Computed values

Crystal  Space group  Case  Functional  Remark  Result  expt.
AgCu2SbTe4  I-42m  at 4 GPa  PET-OMat-S (machine-learned potential)  -  softest optical mode frequency at q = 0 (negative if unstable) 26.13 cm^-1  -
monoclinic Pb$_2$Sn$_2$Se$_2$STe  Cm, #8  biaxially strained by +3% in the (001) plane, cell otherwise fixed  DD-r2SCANH  -  calculated E$_g$ 0.86 eV  -
cubic RuPb  Pm$\bar{3}$m, #221  -  WC  doubtful  electronic DOS in a window of about ±0.2 eV centered on the Fermi energy 0.301 states/eV per atom  -
rhombohedral SrTiO$_3$  R3c, #161  -  SG4  -  direction-averaged optical dielectric constant 6.165; mean long-wavelength refractive index 2.483; birefringence (n$_e$ − n$_o$) -0.033  SrTiO3 (Pm-3m): refractive index 2.4028 (at 600 nm); SrTiO3 (perovskite, Pm-3m): electronic permittivity 5.2; SrTiO3 (phase not stated): size of the birefringence 0.0024 (single crystal, fully 18O-substituted, approximate low-temperature maximum, under 1.40 kV/cm along [110], rotating analyzer)
trigonal Ge$_3$Ga$_3$Sb$_3$SeS$_2$  P31m, #157  +2% [11$\bar{2}$0] uniaxial strain  HSE06+D3(BJ)  -  calculated lowest direct band-gap energy E$_{dir}$ 0.699 eV; strain energy per atom 2.592 meV/atom; tension-positive uniaxial stress 1.613 GPa  -
rhombohedral CdIn$_2$SiO$_6$  R3, #146  -  PBEsol  -  incompressibility 167 GPa  -
rhombohedral LaCu$_3$  R$\bar{3}$m, #166  -  r2SCAN  -  calculated E$_g$ 0.00 eV  -
rhombohedral Sn$_3$Ge$_2$  R3m, #160  -  optPBE-vdW  -  average volume per atom 31.7 Å³/atom  -
rhombohedral In$_2$Al$_5$As$_4$Sb$_3$  R3m, #160  -  MACE-MPA-0 (machine-learned potential)  -  heat of formation -0.26 eV/atom  -
HP-Bi$_2$O$_3$  P31c, #159  -  r2SCAN  without LO-TO splitting  highest phonon wavenumber at q = 0 (without LO–TO splitting) 566 cm^-1  -
monoclinic MgThI$_4$Br$_2$  C2/m, #12  -  HSE06+D3(BJ)  -  incompressibility 14 GPa  -
Li2MgGeTe4  I-4  +2% biaxial strain in the (001) plane  LDA  -  strain energy per atom 1.622 meV/atom; avg. in-plane stress (+ = tension) 0.415 GPa  -